With r2SCAN+rVV10//rev-vdW-DF2, we obtain for OH adlayer on the Si-terminated TaSi2 (10-12) facet (1.53 nm² cell) (remark: not checked against measurements; the surface itself rearranges) a mean energy of formation per adsorbate from H2O(g) and H2(g) at 3.9 per nm² of -1.24 eV, a mean energy of formation per adsorbate from H2O(g) and H2(g) at 5.9 per nm² of -1.24 eV, a mean energy of formation per adsorbate from H2O(g) and H2(g) at 7.9 per nm² of -1.19 eV, a mean energy of formation per adsorbate from H2O(g) and H2(g) at 9.8 per nm² of -1.15 eV and a mean energy of formation per adsorbate from H2O(g) and H2(g) at 11.8 per nm² of -1.14 eV.

With rev-vdW-DF2, we obtain for a SiCl adlayer on the Si-terminated PtSi(011) surface (axes b < a < c) (1.58 nm² cell) (remark: not checked against measurements; the surface itself rearranges; at best metastable in rev-vdW-DF2) a mean formation energy per adsorbate at 10.1 per nm², referenced to SiH4(g), HCl(g) and H2(g) of -1.03 eV.

With optB88-vdW//rev-vdW-DF2, we obtain for N adatoms on the mixed Ru–Si-terminated (110) surface of CsCl-type RuSi (0.97 nm² cell) (remark: not checked against measurements) a mean energy of formation per adsorbate from N2(g) at 1.0 per nm² of -0.09 eV.

With r2SCAN+rVV10//rev-vdW-DF2, we obtain for an adlayer of Cp on Ni/Si-terminated NiSi(010) (axes b < a < c) (1.73 nm² cell) (remark: not checked against measurements; at best metastable in rev-vdW-DF2) a mean energy of formation per adsorbate from CH4(g) and H2(g) at 4.6 per nm² of 6.00 eV.

Calculations on Si/Ru(10-15) adlayer system with atomic Si (1.35 nm² cell) with RPBE//rev-vdW-DF2 (remark: at best metastable in rev-vdW-DF2) yield a mean energy of formation per adsorbate from SiH4(g) and H2(g) at 23.6 per nm² of -0.32 eV.

Calculations on an adlayer of Me-amd on Si-terminated CoSi2(111) (1.49 nm² cell, Me-amd: N,N'-dimethylacetamidinate) with RPBE//rev-vdW-DF2 (remark: not checked against measurements; the surface itself rearranges; the thin slab's top layer has slid) yield a mean formation energy per adsorbate at 4.0 per nm², referenced to CH4(g), NH3(g) and H2(g) of 6.27 eV.

Calculations on an adlayer of EtCp on Ir(211) (1.82 nm² cell) with r2SCAN+rVV10//rev-vdW-DF2 (remark: not checked against measurements) yield a mean energy of formation per adsorbate from CH4(g) and H2(g) at 0.5 per nm² of 4.58 eV, a mean energy of formation per adsorbate from CH4(g) and H2(g) at 1.1 per nm² of 4.61 eV, a mean energy of formation per adsorbate from CH4(g) and H2(g) at 1.6 per nm² of 4.73 eV, a mean energy of formation per adsorbate from CH4(g) and H2(g) at 2.2 per nm² of 4.82 eV, a mean energy of formation per adsorbate from CH4(g) and H2(g) at 2.7 per nm² of 5.35 eV and a mean energy of formation per adsorbate from CH4(g) and H2(g) at 3.3 per nm² of 5.80 eV.

With optB88-vdW//rev-vdW-DF2, we obtain for acac adlayer on mixed Co/Si-terminated CoSi(100) (1.56 nm² cell, acac: acetylacetonate) (remark: not checked against measurements) a mean formation energy per adsorbate at 0.6 per nm², referenced to CH4(g), H2O(g) and H2(g) of 3.48 eV, a mean formation energy per adsorbate at 1.3 per nm², referenced to CH4(g), H2O(g) and H2(g) of 3.42 eV, a mean formation energy per adsorbate at 1.9 per nm², referenced to CH4(g), H2O(g) and H2(g) of 3.53 eV, a mean formation energy per adsorbate at 2.6 per nm², referenced to CH4(g), H2O(g) and H2(g) of 3.65 eV, a mean formation energy per adsorbate at 3.2 per nm², referenced to CH4(g), H2O(g) and H2(g) of 3.79 eV and a mean formation energy per adsorbate at 3.8 per nm², referenced to CH4(g), H2O(g) and H2(g) of 4.24 eV.

With r2SCAN+rVV10//rev-vdW-DF2, we obtain for an adlayer of atomic Br on Rh(111) (1.01 nm² cell) (remark: the slab's lower magnetic state isn't used) a mean energy of formation per adsorbate from Br2(g) at 1.0 per nm² of -2.47 eV, a mean energy of formation per adsorbate from Br2(g) at 3.0 per nm² of -2.46 eV, a mean energy of formation per adsorbate from Br2(g) at 4.0 per nm² of -2.45 eV, a mean energy of formation per adsorbate from Br2(g) at 5.0 per nm² of -2.37 eV, a mean energy of formation per adsorbate from Br2(g) at 6.0 per nm² of -2.28 eV and a mean energy of formation per adsorbate from Br2(g) at 7.0 per nm² of -2.19 eV.

With r2SCAN+rVV10//rev-vdW-DF2, we obtain for SiF adlayer on the Si-terminated Mo5Si3 (110) facet (1.01 nm² cell) (remark: not checked against measurements; at best metastable in rev-vdW-DF2) a mean formation energy per adsorbate at 10.9 per nm², referenced to HF(g), SiH4(g) and H2(g) of -1.35 eV and a mean formation energy per adsorbate at 12.9 per nm², referenced to HF(g), SiH4(g) and H2(g) of -1.16 eV.

With optB88-vdW//rev-vdW-DF2, we obtain for a layer of H* adatoms on Si-terminated TiSi(210) (axis convention b < c < a) (0.97 nm² cell) (remark: not checked against measurements) a mean energy of formation per adsorbate from H2(g) at 14.4 per nm² of -0.09 eV, a mean energy of formation per adsorbate from H2(g) at 16.4 per nm² of -0.08 eV, a mean energy of formation per adsorbate from H2(g) at 20.5 per nm² of -0.06 eV and a mean energy of formation per adsorbate from H2(g) at 23.6 per nm² of -0.05 eV.

Calculations on an adlayer of atomic F on Si/Ti-terminated C54-TiSi2(131) (axes a < b < c) (1.11 nm² cell) with rev-vdW-DF2 (remark: not checked against measurements; the surface itself rearranges; at best metastable in rev-vdW-DF2) yield a mean energy of formation per adsorbate from F2(g) at 16.3 per nm² of -3.73 eV.

Calculations on atomic fluorine adsorbed as a layer on N/Ti-terminated TiN(100) (1.07 nm² cell) with rev-vdW-DF2 (remark: not checked against measurements; the surface itself rearranges; may be far too high, as forms that rebuild the surface were set aside) yield a mean energy of formation per adsorbate from F2(g) at 17.7 per nm² of -3.25 eV.

Calculations on an adlayer of atomic I on Al/Ni-terminated NiAl(110) (0.94 nm² cell) with RPBE//rev-vdW-DF2 (remark: not checked against measurements) yield a mean energy of formation per adsorbate from I2(g) at 7.5 per nm² of -0.77 eV and a mean energy of formation per adsorbate from I2(g) at 8.5 per nm² of -0.66 eV.

With optB88-vdW//rev-vdW-DF2, we obtain for BH adsorbed on Mo(321) (1.11 nm² cell) a mean energy of formation per adsorbate from BH3(g) and H2(g) at 16.2 per nm² of -1.64 eV, a mean energy of formation per adsorbate from BH3(g) and H2(g) at 21.6 per nm² of -1.47 eV, a mean energy of formation per adsorbate from BH3(g) and H2(g) at 22.5 per nm² of -1.44 eV and a mean energy of formation per adsorbate from BH3(g) and H2(g) at 23.4 per nm² of -1.41 eV.

With rev-vdW-DF2, we obtain for an adlayer of CN on Al/Rh-terminated RhAl(110) (1.01 nm² cell) (remark: not checked against measurements; at best metastable in rev-vdW-DF2; lies above a mixture of thinner and denser layers in rev-vdW-DF2; may be far too high, as forms that rebuild the surface were set aside) a mean formation energy per adsorbate at 12.9 per nm², referenced to CH4(g), NH3(g) and H2(g) of 3.47 eV.